Within PBEsol, C₄TaZr₄ (I4/m, tetragonal) is found to have a compression modulus of 208 GPa.

Zr4BN3 (Pm-3m) was studied in r2SCAN, where its compression modulus equals 234 GPa.

Within r2SCAN, FeSiTa (Pnma, orthorhombic) is found to have a compression modulus of 196 GPa.

Within r2SCAN, BiLaO₃ (R3c, rhombohedral) is found to have a compression modulus of 45 GPa.

Hg₂P₄PbSi (I4̄, tetragonal) was studied in r2SCAN, where its compression modulus equals 68 GPa.

Within PBEsol, CuPr₂Rh₂ (Cmce, orthorhombic) is found to have a compression modulus of 109 GPa.

Within r2SCAN+U+rVV10, Li₇O₁₆W₅ (P1, triclinic) is found to have a compression modulus of 99 GPa.

Within r2SCAN+rVV10, Cu3Ta7O19 (P63/m) is found to have a compression modulus of 218 GPa.

BiInTe (Pnma, orthorhombic) was studied in r2SCAN+rVV10, where its compression modulus equals 25 GPa.

NSr₄Tl₂ (I4₁/amd, tetragonal) was studied in r2SCAN, where its compression modulus equals 35 GPa.

ScZr3N4 (Cmmm) was studied in r2SCAN, where its compression modulus equals 251 GPa.

Within r2SCAN+rVV10, Mg2Si (Fm-3m) is found to have a compression modulus of 59 GPa. Experimentally, it has a bulk modulus of 55 GPa (Voigt average from measured stiffnesses).

YZr2N3 (I4/mmm) was studied in PBEsol, where its compression modulus equals 232 GPa.

Be₄Co (I4/m, tetragonal) was studied in r2SCAN, where its compression modulus equals 156 GPa.

epsilon-dititanium nitride (P4₂/mnm, tetragonal) was studied in r2SCAN+rVV10, where its compression modulus equals 220 GPa.

CdLi₂O₂ (P3̄m1, trigonal) was studied in r2SCAN, where its compression modulus equals 111 GPa.